Relaxed structures from a DFT study of H2 adsorbed on Ru(10-15) precovered with 1.8 dmpd per nm²

They can include metastable forms and reference structures, such as a clean host or a free molecule. Learned potentials proposed many of the starting structures, and made any amorphous part.

A slab (C21H35Ru100), relaxed in rev-vdW-DF2 with the first 50 atoms held:
156
Lattice="14.2115 0 0 -6.4626 11.9131 0 0 0 25" pbc="T T F"
Ru 7.378 0.919 6
Ru 6.086 3.301 6
Ru 4.793 5.684 6
Ru 3.501 8.067 6
Ru 2.208 10.449 6
Ru 0.273 0.148 6.134
Ru -1.02 2.53 6.134
Ru -2.312 4.913 6.134
Ru -3.605 7.296 6.134
Ru -4.897 9.678 6.134
Ru 4.793 1.058 6.803
Ru 3.501 3.441 6.803
Ru 2.208 5.824 6.803
Ru 0.916 8.206 6.803
Ru -0.377 10.589 6.803
Ru 11.899 0.287 6.937
Ru 10.607 2.67 6.937
Ru 9.314 5.053 6.937
Ru 8.022 7.435 6.937
Ru 6.729 9.818 6.937
Ru 2.208 1.198 7.607
Ru 0.916 3.581 7.607
Ru -0.377 5.963 7.607
Ru -1.669 8.346 7.607
Ru -2.962 10.729 7.607
Ru 9.314 0.427 7.741
Ru 8.022 2.81 7.741
Ru 6.729 5.192 7.741
Ru 5.437 7.575 7.741
Ru 4.144 9.957 7.741
Ru -0.377 1.338 8.411
Ru -1.669 3.72 8.411
Ru -2.962 6.103 8.411
Ru -4.254 8.485 8.411
Ru -5.547 10.868 8.411
Ru 6.729 0.567 8.544
Ru 5.437 2.949 8.544
Ru 4.144 5.332 8.544
Ru 2.852 7.714 8.544
Ru 1.559 10.097 8.544
Ru 11.25 1.477 9.214
Ru 9.957 3.86 9.214
Ru 8.665 6.242 9.214
Ru 7.372 8.625 9.214
Ru 6.08 11.008 9.214
Ru 4.144 0.706 9.348
Ru 2.852 3.089 9.348
Ru 1.559 5.471 9.348
Ru 0.267 7.854 9.348
Ru -1.026 10.237 9.348
Ru 8.67 1.619 10.015
Ru 7.38 4.004 10.017
Ru 6.087 6.387 10.019
Ru 4.788 8.765 10.01
Ru 3.496 11.151 10.018
Ru 1.565 0.861 10.126
Ru 0.272 3.226 10.131
Ru -1.018 5.613 10.111
Ru -2.312 7.999 10.117
Ru -3.603 10.375 10.118
Ru 6.076 1.767 10.771
Ru 4.793 4.135 10.768
Ru 3.487 6.526 10.788
Ru 2.212 8.912 10.767
Ru 0.906 11.28 10.786
Ru 10.604 5.749 10.936
Ru 13.182 0.978 10.976
Ru 11.89 3.357 10.956
Ru 9.292 8.129 10.95
Ru 8.002 10.508 10.953
Ru 3.485 1.89 11.64
Ru 2.176 4.275 11.623
Ru 0.903 6.639 11.637
Ru -0.404 9.051 11.639
Ru -1.689 11.411 11.618
Ru 10.584 1.113 11.718
Ru 9.295 3.512 11.709
Ru 8.01 5.881 11.719
Ru 6.699 8.251 11.721
Ru 5.408 10.648 11.708
Ru 0.877 2.067 12.342
Ru -0.408 4.405 12.335
Ru -1.683 6.802 12.316
Ru -2.97 9.127 12.326
Ru -4.271 11.549 12.336
Ru 7.983 1.239 12.459
Ru 6.713 3.644 12.453
Ru 5.392 6.016 12.458
Ru 4.095 8.368 12.469
Ru 2.782 10.787 12.466
Ru 11.339 4.628 13.128
Ru 10.027 6.984 13.144
Ru 12.534 2.22 13.165
Ru 8.725 9.405 13.151
Ru 7.389 11.734 13.202
Ru 5.491 1.419 13.304
Ru 4.171 3.815 13.299
Ru 2.883 6.18 13.258
Ru 1.58 8.568 13.271
Ru 0.292 10.961 13.257
H -3.607 11.425 14.23
C -4.541 10.838 14.542
H 10.265 1.781 14.574
H 6.942 8.116 14.745
H 4.844 9.258 14.666
H 2.124 1.667 14.795
C 11.292 1.964 14.917
H 2.112 8.264 14.888
C 7.539 9.026 14.889
H 1.692 9.126 14.905
H 9.594 3.966 14.962
C 6.73 10.238 15.043
C 10.619 4.335 15.095
H 4.666 10.969 15.129
C -5.536 11.816 15.063
C 5.736 0.315 15.18
C 3.401 4.616 15.184
H 6.785 4.783 15.244
H 8.579 6.06 15.196
C 9.55 6.569 15.18
C 4.824 2.602 15.321
H 7.721 3.064 15.32
C 11.629 3.312 15.284
C 10.741 5.763 15.269
H -4.108 10.108 15.253
C 5.26 10.061 15.305
C 5.987 1.735 15.379
H 2.515 4.021 15.43
C 4.728 4.051 15.369
C 7.344 11.466 15.405
H -1.709 11.813 15.434
H 11.687 1.16 15.54
H 3.878 2.085 15.491
H 3.296 5.681 15.48
H -1.301 6.071 15.471
H 0.107 11.557 15.48
C 1.485 1.207 15.569
H 8.088 1.361 15.617
H 5.566 6.019 15.567
H -2.293 7.523 15.655
H 8.265 8.902 15.703
H 0.701 1.927 15.824
C 7.363 2.162 15.828
H -0.584 4.095 15.802
C 5.848 4.976 15.781
H 9.571 7.497 15.757
H 13.217 0.295 15.944
C -2.253 6.445 15.866
C -1.414 3.518 16.231
H 5.117 9.732 16.352
H 2.105 1.029 16.468
H -1.019 2.541 16.538
H 7.369 2.354 16.917
H 6.045 4.888 16.866
H -2.252 6.312 16.963
H -1.751 4.038 17.141

A slab (C21H35Ru100), relaxed in rev-vdW-DF2 with the first 50 atoms held:
156
Lattice="14.2115 0 0 -6.4626 11.9131 0 0 0 25" pbc="T T F"
Ru 7.378 0.919 6
Ru 6.086 3.301 6
Ru 4.793 5.684 6
Ru 3.501 8.067 6
Ru 2.208 10.449 6
Ru 0.273 0.148 6.134
Ru -1.02 2.53 6.134
Ru -2.312 4.913 6.134
Ru -3.605 7.296 6.134
Ru -4.897 9.678 6.134
Ru 4.793 1.058 6.803
Ru 3.501 3.441 6.803
Ru 2.208 5.824 6.803
Ru 0.916 8.206 6.803
Ru -0.377 10.589 6.803
Ru 11.899 0.287 6.937
Ru 10.607 2.67 6.937
Ru 9.314 5.053 6.937
Ru 8.022 7.435 6.937
Ru 6.729 9.818 6.937
Ru 2.208 1.198 7.607
Ru 0.916 3.581 7.607
Ru -0.377 5.963 7.607
Ru -1.669 8.346 7.607
Ru -2.962 10.729 7.607
Ru 9.314 0.427 7.741
Ru 8.022 2.81 7.741
Ru 6.729 5.192 7.741
Ru 5.437 7.575 7.741
Ru 4.144 9.957 7.741
Ru -0.377 1.338 8.411
Ru -1.669 3.72 8.411
Ru -2.962 6.103 8.411
Ru -4.254 8.485 8.411
Ru -5.547 10.868 8.411
Ru 6.729 0.567 8.544
Ru 5.437 2.949 8.544
Ru 4.144 5.332 8.544
Ru 2.852 7.714 8.544
Ru 1.559 10.097 8.544
Ru 11.25 1.477 9.214
Ru 9.957 3.86 9.214
Ru 8.665 6.242 9.214
Ru 7.372 8.625 9.214
Ru 6.08 11.008 9.214
Ru 4.144 0.706 9.348
Ru 2.852 3.089 9.348
Ru 1.559 5.471 9.348
Ru 0.267 7.854 9.348
Ru -1.026 10.237 9.348
Ru 8.671 1.619 10.012
Ru 7.379 4.003 10.014
Ru 6.084 6.381 10.011
Ru 4.793 8.766 10.009
Ru 3.503 11.151 10.005
Ru 1.571 0.852 10.131
Ru 0.267 3.227 10.112
Ru -1.024 5.622 10.128
Ru -2.315 7.994 10.131
Ru -3.613 10.379 10.117
Ru 6.076 1.761 10.777
Ru 4.796 4.138 10.77
Ru 3.497 6.517 10.792
Ru 2.201 8.904 10.793
Ru 0.907 11.289 10.789
Ru 11.898 3.361 10.943
Ru 10.6 5.736 10.931
Ru 9.301 8.146 10.909
Ru 13.186 0.975 10.955
Ru 8.007 10.52 10.959
Ru 3.492 1.894 11.635
Ru 2.173 4.255 11.611
Ru 0.886 6.642 11.645
Ru -1.701 11.405 11.621
Ru 10.59 1.126 11.707
Ru 9.303 3.503 11.716
Ru 8.009 5.877 11.726
Ru 6.711 8.257 11.725
Ru -0.411 9.047 11.657
Ru 5.422 10.646 11.71
Ru 0.888 2.027 12.329
Ru -0.403 4.422 12.326
Ru -1.716 6.755 12.342
Ru -4.293 11.597 12.329
Ru -3.006 9.129 12.392
Ru 7.998 1.255 12.451
Ru 6.721 3.644 12.454
Ru 5.397 6 12.469
Ru 4.116 8.381 12.472
Ru 2.816 10.789 12.472
Ru 12.636 2.232 13.13
Ru 11.314 4.581 13.148
Ru 9.902 6.924 13.109
Ru 1.588 8.574 13.236
Ru 8.678 9.35 13.167
Ru 7.352 11.747 13.167
Ru 5.495 1.421 13.314
Ru 4.147 3.826 13.304
Ru 2.894 6.165 13.253
Ru 0.321 10.987 13.262
H 3.056 7.791 14.106
H 1.813 10.218 14.085
H 5.071 11.18 14.523
H -3.118 11.813 14.535
C -2.764 9.171 14.571
H -1.843 9.759 14.693
H 10.816 1.444 14.845
H 6.655 6.922 14.816
H -2.621 8.151 14.939
C 6.085 11.389 14.889
C 11.827 1.831 15.04
H 9.763 3.491 15.04
C -3.97 9.878 14.976
H 7.423 3.484 15.11
H 2.221 3.564 15.106
C 10.71 4.036 15.121
C 3.032 4.302 15.111
C 9.325 6.829 15.138
C 6.012 0.405 15.236
C 8.478 8.006 15.154
H 6.374 8.62 15.211
C 12.837 0.821 15.293
C 4.699 2.502 15.303
C 11.914 3.257 15.252
H 8.783 5.892 15.317
C 8.969 9.34 15.328
C -3.781 11.34 15.286
H -4.724 11.894 15.304
H 3.835 1.833 15.386
C 5.994 1.851 15.363
H 8.134 1.894 15.434
C 7.016 7.759 15.435
C 4.379 3.911 15.457
H 2.699 5.301 15.455
H 6.493 10.586 15.506
H 0.512 11.851 15.502
H -0.154 3.616 15.572
H -1.308 11.749 15.597
C 7.288 2.554 15.685
H 10.661 4.926 15.748
H 10.253 6.893 15.721
H -1.193 5.033 15.76
H 8.283 10.047 15.795
C -1.132 3.95 15.935
H 6.283 4.923 15.861
H 4.833 5.918 16.049
H 0.502 1.713 16.051
C 5.24 4.907 16.188
H -3.29 11.449 16.273
C -0.308 1.036 16.351
H 6.886 7.475 16.496
H 0.143 0.077 16.634
H 7.351 2.799 16.762
H -1.177 3.777 17.026
H -0.773 1.46 17.255
H 5.228 4.681 17.27

A slab (C21H35Ru100), relaxed in rev-vdW-DF2 with the first 50 atoms held:
156
Lattice="14.2115 0 0 -6.4626 11.9131 0 0 0 25" pbc="T T F"
Ru 7.378 0.919 6
Ru 6.086 3.301 6
Ru 4.793 5.684 6
Ru 3.501 8.067 6
Ru 2.208 10.449 6
Ru 0.273 0.148 6.134
Ru -1.02 2.53 6.134
Ru -2.312 4.913 6.134
Ru -3.605 7.296 6.134
Ru -4.897 9.678 6.134
Ru 4.793 1.058 6.803
Ru 3.501 3.441 6.803
Ru 2.208 5.824 6.803
Ru 0.916 8.206 6.803
Ru -0.377 10.589 6.803
Ru 11.899 0.287 6.937
Ru 10.607 2.67 6.937
Ru 9.314 5.053 6.937
Ru 8.022 7.435 6.937
Ru 6.729 9.818 6.937
Ru 2.208 1.198 7.607
Ru 0.916 3.581 7.607
Ru -0.377 5.963 7.607
Ru -1.669 8.346 7.607
Ru -2.962 10.729 7.607
Ru 9.314 0.427 7.741
Ru 8.022 2.81 7.741
Ru 6.729 5.192 7.741
Ru 5.437 7.575 7.741
Ru 4.144 9.957 7.741
Ru -0.377 1.338 8.411
Ru -1.669 3.72 8.411
Ru -2.962 6.103 8.411
Ru -4.254 8.485 8.411
Ru -5.547 10.868 8.411
Ru 6.729 0.567 8.544
Ru 5.437 2.949 8.544
Ru 4.144 5.332 8.544
Ru 2.852 7.714 8.544
Ru 1.559 10.097 8.544
Ru 11.25 1.477 9.214
Ru 9.957 3.86 9.214
Ru 8.665 6.242 9.214
Ru 7.372 8.625 9.214
Ru 6.08 11.008 9.214
Ru 4.144 0.706 9.348
Ru 2.852 3.089 9.348
Ru 1.559 5.471 9.348
Ru 0.267 7.854 9.348
Ru -1.026 10.237 9.348
Ru 8.671 1.623 10.013
Ru 7.373 3.999 10.009
Ru 6.086 6.384 10.011
Ru 4.8 8.768 10.006
Ru 3.496 11.152 10.011
Ru 1.56 0.849 10.116
Ru 0.272 3.232 10.122
Ru -1.026 5.623 10.127
Ru -2.318 8.005 10.106
Ru -3.602 10.378 10.132
Ru 6.08 1.764 10.769
Ru 4.791 4.133 10.772
Ru 3.5 6.526 10.791
Ru 2.202 8.905 10.783
Ru 0.903 11.285 10.784
Ru 13.18 0.981 10.923
Ru 10.605 5.758 10.939
Ru 8.009 10.506 10.931
Ru 11.886 3.352 10.954
Ru 9.306 8.123 10.962
Ru 3.477 1.898 11.619
Ru 2.196 4.252 11.641
Ru 0.885 6.652 11.647
Ru -0.403 9.041 11.648
Ru 10.591 1.111 11.722
Ru 9.292 3.493 11.733
Ru 7.999 5.882 11.721
Ru 6.728 8.263 11.711
Ru 5.415 10.645 11.697
Ru -1.701 11.435 11.65
Ru 0.886 2.028 12.323
Ru -0.369 4.392 12.314
Ru -3.002 9.211 12.338
Ru -4.294 11.548 12.329
Ru -1.702 6.762 12.385
Ru 8.002 1.239 12.455
Ru 6.673 3.604 12.463
Ru 5.414 6.012 12.451
Ru 4.112 8.405 12.471
Ru 2.812 10.786 12.462
Ru 11.278 4.596 13.113
Ru 7.364 11.726 13.117
Ru 12.608 2.196 13.161
Ru 2.887 6.189 13.25
Ru 9.955 6.952 13.19
Ru 1.609 8.56 13.249
Ru 8.726 9.417 13.161
Ru 5.495 1.363 13.329
Ru 4.164 3.862 13.332
Ru 0.295 10.987 13.273
H 3.122 7.87 14.085
H 1.088 9.825 14.399
C -1.706 6.217 14.518
H 9.276 3.564 14.659
H 7.374 5.01 14.731
H -0.655 6.476 14.727
H 4.99 10.095 14.699
C 10.023 4.354 14.823
H -1.827 5.142 14.817
H 4.21 11.903 14.776
H 5.982 8.654 14.935
H -1.387 8.867 14.927
H 2.896 0.535 15.025
H 1.933 2.304 15.042
C 9.404 5.683 15.014
C -2.694 7.138 15.073
C 7.112 10.472 15.147
C 12.587 0.976 15.231
C 3.872 5.026 15.216
C 6.222 0.754 15.324
C -1.244 2.351 15.303
C 5.828 9.689 15.277
C 8.322 9.682 15.26
C 7.198 11.9 15.255
C 4.901 1.32 15.413
C 4.807 2.766 15.369
C 3.639 3.609 15.403
C 7.943 5.671 15.41
H 7.478 6.666 15.366
C 10.166 6.836 15.389
C 11.141 0.64 15.53
H -0.196 2.587 15.491
H 5.756 3.285 15.545
H 1.532 3.963 15.509
H 4.834 5.454 15.516
H 3.017 5.685 15.479
H 0.421 0.376 15.589
H 7.093 1.368 15.571
H 10.543 1.561 15.567
H 10.698 4.069 15.647
C -2.152 8.444 15.598
H -2.395 11.274 15.633
H -0.129 11.614 15.628
C 3.74 0.404 15.72
C 2.237 3.139 15.69
H 8.156 8.69 15.691
H -2.951 9.183 15.742
H -5.012 10.196 15.681
H 12.264 3.036 15.778
H 9.641 7.616 15.939
H 5.526 9.661 16.341
H 7.841 5.271 16.438
H 11.065 0.135 16.509
H -1.669 8.262 16.576
H 3.374 0.573 16.749
H 2.14 2.818 16.743

A slab (C21H35Ru100), relaxed in rev-vdW-DF2 with the first 50 atoms held:
156
Lattice="14.2115 0 0 -6.4626 11.9131 0 0 0 25" pbc="T T F"
Ru 7.378 0.919 6
Ru 6.086 3.301 6
Ru 4.793 5.684 6
Ru 3.501 8.067 6
Ru 2.208 10.449 6
Ru 0.273 0.148 6.134
Ru -1.02 2.53 6.134
Ru -2.312 4.913 6.134
Ru -3.605 7.296 6.134
Ru -4.897 9.678 6.134
Ru 4.793 1.058 6.803
Ru 3.501 3.441 6.803
Ru 2.208 5.824 6.803
Ru 0.916 8.206 6.803
Ru -0.377 10.589 6.803
Ru 11.899 0.287 6.937
Ru 10.607 2.67 6.937
Ru 9.314 5.053 6.937
Ru 8.022 7.435 6.937
Ru 6.729 9.818 6.937
Ru 2.208 1.198 7.607
Ru 0.916 3.581 7.607
Ru -0.377 5.963 7.607
Ru -1.669 8.346 7.607
Ru -2.962 10.729 7.607
Ru 9.314 0.427 7.741
Ru 8.022 2.81 7.741
Ru 6.729 5.192 7.741
Ru 5.437 7.575 7.741
Ru 4.144 9.957 7.741
Ru -0.377 1.338 8.411
Ru -1.669 3.72 8.411
Ru -2.962 6.103 8.411
Ru -4.254 8.485 8.411
Ru -5.547 10.868 8.411
Ru 6.729 0.567 8.544
Ru 5.437 2.949 8.544
Ru 4.144 5.332 8.544
Ru 2.852 7.714 8.544
Ru 1.559 10.097 8.544
Ru 11.25 1.477 9.214
Ru 9.957 3.86 9.214
Ru 8.665 6.242 9.214
Ru 7.372 8.625 9.214
Ru 6.08 11.008 9.214
Ru 4.144 0.706 9.348
Ru 2.852 3.089 9.348
Ru 1.559 5.471 9.348
Ru 0.267 7.854 9.348
Ru -1.026 10.237 9.348
Ru 8.67 1.618 10.016
Ru 7.38 4.004 10.017
Ru 6.086 6.388 10.02
Ru 4.789 8.768 10.003
Ru 3.5 11.151 10.011
Ru 1.564 0.861 10.124
Ru 0.271 3.225 10.129
Ru -1.015 5.615 10.114
Ru -2.308 8 10.118
Ru -3.604 10.376 10.116
Ru 6.077 1.763 10.773
Ru 4.79 4.137 10.77
Ru 3.494 6.523 10.794
Ru 2.2 8.905 10.79
Ru 0.907 11.287 10.791
Ru 10.603 5.749 10.935
Ru 13.181 0.977 10.977
Ru 11.891 3.356 10.957
Ru 9.292 8.131 10.95
Ru 8.001 10.508 10.954
Ru 3.486 1.891 11.637
Ru 2.176 4.267 11.618
Ru 0.902 6.651 11.65
Ru -1.696 11.415 11.614
Ru 10.587 1.115 11.716
Ru 9.295 3.511 11.707
Ru 8.009 5.881 11.718
Ru 6.703 8.252 11.72
Ru -0.397 9.042 11.651
Ru 5.409 10.648 11.709
Ru 0.876 2.067 12.341
Ru -0.403 4.408 12.332
Ru -1.694 6.798 12.321
Ru -2.964 9.13 12.322
Ru -4.272 11.548 12.335
Ru 7.988 1.242 12.46
Ru 6.712 3.643 12.452
Ru 5.399 6.018 12.46
Ru 4.085 8.37 12.473
Ru 2.78 10.776 12.469
Ru 11.34 4.628 13.127
Ru 10.024 6.984 13.143
Ru 12.537 2.22 13.166
Ru 1.604 8.579 13.226
Ru 8.728 9.407 13.153
Ru 7.39 11.735 13.204
Ru 5.493 1.42 13.302
Ru 4.175 3.814 13.298
Ru 2.878 6.202 13.258
Ru 0.307 10.944 13.259
H -3.6 11.431 14.227
C -4.535 10.847 14.54
H 10.268 1.774 14.573
H 4.843 9.27 14.704
H 2.129 1.678 14.784
H 6.946 8.128 14.755
C 11.293 1.962 14.915
H 9.587 3.952 14.94
C 7.544 9.038 14.894
C 10.608 4.329 15.087
C 6.736 10.251 15.053
C -5.529 11.826 15.061
C 5.743 0.307 15.172
C 3.409 4.625 15.18
H 6.792 4.772 15.234
H 8.552 6.034 15.166
C 9.518 6.553 15.17
H -4.106 10.114 15.248
H 4.673 10.982 15.157
C 4.826 2.598 15.319
H 7.725 3.058 15.329
C 11.622 3.313 15.281
C 10.715 5.759 15.267
C 5.269 10.075 15.33
C 5.99 1.728 15.376
H 2.519 4.036 15.427
C 4.733 4.049 15.366
C 7.353 11.478 15.41
H -1.701 11.801 15.425
H 11.691 1.162 15.54
H 3.879 2.082 15.487
H 3.31 5.691 15.481
H -1.333 6.089 15.498
H 0.113 11.549 15.477
C 1.492 1.22 15.56
H 8.09 1.353 15.619
H 5.581 6.013 15.567
H -2.344 7.527 15.687
H 8.273 8.915 15.706
H 0.707 1.94 15.814
C 7.364 2.153 15.831
H -0.602 4.119 15.803
C 5.859 4.968 15.777
H 9.522 7.474 15.756
H 13.229 0.309 15.949
C -2.294 6.447 15.885
C -1.423 3.526 16.228
H 5.138 9.754 16.382
H 2.113 1.046 16.46
H -1.014 2.553 16.526
H 7.368 2.34 16.92
H 6.062 4.875 16.859
H -2.306 6.301 16.981
H -1.766 4.034 17.143
H 9.537 4.313 17.708
H 9.397 4.316 18.447

A slab (C21H35Ru100), relaxed in rev-vdW-DF2 with the first 50 atoms held:
156
Lattice="14.2115 0 0 -6.4626 11.9131 0 0 0 25" pbc="T T F"
Ru 7.378 0.919 6
Ru 6.086 3.301 6
Ru 4.793 5.684 6
Ru 3.501 8.067 6
Ru 2.208 10.449 6
Ru 0.273 0.148 6.134
Ru -1.02 2.53 6.134
Ru -2.312 4.913 6.134
Ru -3.605 7.296 6.134
Ru -4.897 9.678 6.134
Ru 4.793 1.058 6.803
Ru 3.501 3.441 6.803
Ru 2.208 5.824 6.803
Ru 0.916 8.206 6.803
Ru -0.377 10.589 6.803
Ru 11.899 0.287 6.937
Ru 10.607 2.67 6.937
Ru 9.314 5.053 6.937
Ru 8.022 7.435 6.937
Ru 6.729 9.818 6.937
Ru 2.208 1.198 7.607
Ru 0.916 3.581 7.607
Ru -0.377 5.963 7.607
Ru -1.669 8.346 7.607
Ru -2.962 10.729 7.607
Ru 9.314 0.427 7.741
Ru 8.022 2.81 7.741
Ru 6.729 5.192 7.741
Ru 5.437 7.575 7.741
Ru 4.144 9.957 7.741
Ru -0.377 1.338 8.411
Ru -1.669 3.72 8.411
Ru -2.962 6.103 8.411
Ru -4.254 8.485 8.411
Ru -5.547 10.868 8.411
Ru 6.729 0.567 8.544
Ru 5.437 2.949 8.544
Ru 4.144 5.332 8.544
Ru 2.852 7.714 8.544
Ru 1.559 10.097 8.544
Ru 11.25 1.477 9.214
Ru 9.957 3.86 9.214
Ru 8.665 6.242 9.214
Ru 7.372 8.625 9.214
Ru 6.08 11.008 9.214
Ru 4.144 0.706 9.348
Ru 2.852 3.089 9.348
Ru 1.559 5.471 9.348
Ru 0.267 7.854 9.348
Ru -1.026 10.237 9.348
Ru 8.67 1.618 10.015
Ru 7.379 4.004 10.017
Ru 6.086 6.388 10.021
Ru 4.789 8.768 10.003
Ru 3.499 11.151 10.01
Ru 1.564 0.86 10.125
Ru 0.272 3.224 10.129
Ru -1.014 5.615 10.113
Ru -2.307 8 10.118
Ru -3.603 10.375 10.117
Ru 6.077 1.763 10.772
Ru 4.79 4.137 10.77
Ru 3.494 6.523 10.793
Ru 2.2 8.905 10.79
Ru 0.906 11.288 10.791
Ru 10.604 5.748 10.934
Ru 9.293 8.13 10.95
Ru 13.18 0.977 10.977
Ru 11.891 3.356 10.956
Ru 8.001 10.509 10.954
Ru 3.485 1.891 11.638
Ru 2.175 4.267 11.618
Ru 0.901 6.651 11.65
Ru -1.696 11.416 11.615
Ru 10.585 1.115 11.716
Ru 9.295 3.511 11.707
Ru 8.01 5.881 11.717
Ru 6.703 8.253 11.721
Ru -0.397 9.043 11.653
Ru 5.407 10.648 11.708
Ru 0.875 2.065 12.341
Ru -0.404 4.407 12.331
Ru -1.695 6.796 12.32
Ru -2.963 9.129 12.321
Ru -4.272 11.546 12.336
Ru 7.988 1.241 12.46
Ru 6.712 3.643 12.452
Ru 5.399 6.019 12.46
Ru 4.086 8.371 12.473
Ru 2.779 10.776 12.469
Ru 11.34 4.627 13.13
Ru 10.028 6.984 13.144
Ru 8.727 9.403 13.148
Ru 12.534 2.22 13.166
Ru 1.605 8.579 13.226
Ru 7.388 11.732 13.204
Ru 5.493 1.421 13.303
Ru 4.174 3.815 13.298
Ru 2.878 6.203 13.258
Ru 0.307 10.947 13.259
H -3.596 11.415 14.238
C -4.536 10.839 14.542
H 10.263 1.782 14.582
H 6.921 8.133 14.736
H 4.827 9.284 14.717
H 2.143 1.662 14.781
C 11.291 1.967 14.921
C 7.529 9.035 14.882
H 9.595 3.971 14.965
C 10.621 4.34 15.099
C 6.73 10.251 15.056
C -5.529 11.82 15.059
C 5.743 0.319 15.177
C 3.409 4.638 15.176
H 6.794 4.78 15.238
H 8.58 6.07 15.201
C 9.554 6.576 15.183
H -4.12 10.096 15.248
H 4.67 10.99 15.194
C 4.826 2.61 15.319
H 7.729 3.067 15.305
C 11.629 3.317 15.285
C 10.742 5.769 15.274
C 5.264 10.078 15.349
C 5.99 1.741 15.374
H 2.519 4.049 15.427
C 4.734 4.062 15.363
C 7.352 11.475 15.411
H -1.701 11.814 15.431
H 11.686 1.165 15.546
H 3.88 2.095 15.493
H 3.31 5.705 15.475
H 5.583 6.027 15.546
H -1.3 6.079 15.473
H 0.115 11.563 15.48
C 1.492 1.216 15.553
H 8.09 1.366 15.622
H -2.292 7.53 15.665
H 8.256 8.895 15.692
H 0.708 1.944 15.787
C 7.366 2.171 15.821
H -0.583 4.101 15.796
C 5.857 4.984 15.77
H 9.579 7.508 15.753
H 13.231 0.309 15.95
C -2.251 6.451 15.87
C -1.41 3.523 16.228
H 5.145 9.745 16.398
H 2.1 1.051 16.464
H -1.014 2.546 16.533
H 7.371 2.373 16.908
H 6.051 4.905 16.855
H -2.248 6.314 16.967
H -1.744 4.042 17.14
H 2.181 10.768 17.373
H 2.313 11.186 17.983

A slab (C21H35Ru100), relaxed in rev-vdW-DF2 with the first 50 atoms held:
156
Lattice="14.2115 0 0 -6.4626 11.9131 0 0 0 25" pbc="T T F"
Ru 7.378 0.919 6
Ru 6.086 3.301 6
Ru 4.793 5.684 6
Ru 3.501 8.067 6
Ru 2.208 10.449 6
Ru 0.273 0.148 6.134
Ru -1.02 2.53 6.134
Ru -2.312 4.913 6.134
Ru -3.605 7.296 6.134
Ru -4.897 9.678 6.134
Ru 4.793 1.058 6.803
Ru 3.501 3.441 6.803
Ru 2.208 5.824 6.803
Ru 0.916 8.206 6.803
Ru -0.377 10.589 6.803
Ru 11.899 0.287 6.937
Ru 10.607 2.67 6.937
Ru 9.314 5.053 6.937
Ru 8.022 7.435 6.937
Ru 6.729 9.818 6.937
Ru 2.208 1.198 7.607
Ru 0.916 3.581 7.607
Ru -0.377 5.963 7.607
Ru -1.669 8.346 7.607
Ru -2.962 10.729 7.607
Ru 9.314 0.427 7.741
Ru 8.022 2.81 7.741
Ru 6.729 5.192 7.741
Ru 5.437 7.575 7.741
Ru 4.144 9.957 7.741
Ru -0.377 1.338 8.411
Ru -1.669 3.72 8.411
Ru -2.962 6.103 8.411
Ru -4.254 8.485 8.411
Ru -5.547 10.868 8.411
Ru 6.729 0.567 8.544
Ru 5.437 2.949 8.544
Ru 4.144 5.332 8.544
Ru 2.852 7.714 8.544
Ru 1.559 10.097 8.544
Ru 11.25 1.477 9.214
Ru 9.957 3.86 9.214
Ru 8.665 6.242 9.214
Ru 7.372 8.625 9.214
Ru 6.08 11.008 9.214
Ru 4.144 0.706 9.348
Ru 2.852 3.089 9.348
Ru 1.559 5.471 9.348
Ru 0.267 7.854 9.348
Ru -1.026 10.237 9.348
Ru 8.67 1.618 10.016
Ru 7.379 4.004 10.017
Ru 6.086 6.388 10.02
Ru 4.789 8.768 10.003
Ru 3.5 11.15 10.011
Ru 1.564 0.861 10.124
Ru 0.271 3.225 10.129
Ru -1.015 5.615 10.114
Ru -2.308 8 10.119
Ru -3.604 10.376 10.116
Ru 6.077 1.763 10.773
Ru 4.79 4.137 10.77
Ru 3.494 6.523 10.793
Ru 2.2 8.905 10.789
Ru 0.907 11.287 10.791
Ru 10.603 5.748 10.935
Ru 13.181 0.977 10.976
Ru 11.891 3.355 10.956
Ru 9.291 8.13 10.95
Ru 8.001 10.507 10.954
Ru 3.486 1.89 11.637
Ru 2.176 4.266 11.618
Ru -1.696 11.415 11.614
Ru 10.587 1.115 11.716
Ru 9.295 3.511 11.707
Ru 8.01 5.881 11.718
Ru 0.901 6.651 11.65
Ru 6.702 8.252 11.72
Ru -0.398 9.042 11.651
Ru 5.409 10.647 11.71
Ru 0.876 2.066 12.341
Ru -0.404 4.407 12.332
Ru -1.694 6.797 12.321
Ru -2.964 9.129 12.322
Ru -4.272 11.547 12.335
Ru 7.987 1.241 12.461
Ru 6.712 3.643 12.452
Ru 5.399 6.018 12.46
Ru 4.085 8.369 12.474
Ru 2.78 10.776 12.469
Ru 11.339 4.626 13.129
Ru 10.025 6.983 13.145
Ru 12.535 2.219 13.165
Ru 1.603 8.58 13.225
Ru 8.727 9.405 13.151
Ru 7.39 11.735 13.204
Ru 5.492 1.42 13.303
Ru 4.174 3.814 13.297
Ru 2.877 6.202 13.258
Ru 0.307 10.945 13.259
H -3.6 11.425 14.228
C -4.536 10.842 14.54
H 10.262 1.776 14.567
H 6.943 8.122 14.749
H 4.843 9.26 14.712
H 2.13 1.672 14.789
C 11.288 1.957 14.912
C 7.543 9.03 14.891
H 9.592 3.961 14.961
C 10.618 4.329 15.094
C 6.737 10.243 15.055
C -5.53 11.821 15.062
C 5.74 0.316 15.177
C 3.401 4.631 15.173
H 6.785 4.785 15.243
H 8.58 6.054 15.194
C 9.551 6.563 15.18
H -4.108 10.107 15.247
H 4.675 10.975 15.152
C 4.821 2.607 15.318
H 7.72 3.068 15.318
C 11.626 3.305 15.283
C 10.742 5.757 15.268
C 5.269 10.069 15.333
C 5.986 1.739 15.376
H 2.511 4.04 15.418
C 4.726 4.058 15.365
C 7.352 11.471 15.41
H -1.704 11.811 15.43
H 11.681 1.151 15.533
H 3.874 2.09 15.487
H 3.299 5.697 15.474
H -1.301 6.059 15.48
H 0.111 11.559 15.483
C 1.492 1.213 15.564
H 8.086 1.365 15.621
H 5.569 6.025 15.561
H -2.288 7.514 15.659
H 8.273 8.901 15.702
H 0.709 1.934 15.82
C 7.36 2.167 15.827
H -0.586 4.081 15.806
C 5.848 4.981 15.777
H 9.571 7.489 15.761
H 13.227 0.301 15.948
C -2.253 6.436 15.869
C -1.418 3.506 16.232
H 5.14 9.758 16.388
H 2.114 1.035 16.463
H -1.027 2.529 16.54
H 7.363 2.363 16.915
H 6.041 4.896 16.862
H -2.258 6.303 16.966
H -1.756 4.027 17.142
H 3.463 7.679 17.462
H 3.432 7.157 18.003
